First-principles data

## TiSi/Si(110) interface, with segregated Te
r2SCAN results
γ_int: 1.29 J/m2